DFT results

AuPtLa2 in No. 123 was studied in DFT (r2SCAN), where its ρ equals 10.86 g/cm^3, its average nearest-neighbor distance equals 3.189 Å, its cell parameter a equals 3.708 Å, its cell parameter along the c axis equals 7.449 Å and its ⟨d⟩ from the La site to its 14 NNs equals 3.430 Å.
Within DFT (PBEsol), ZrRuRhZn in Pmmm is found to have a bulk modulus of 198 GPa.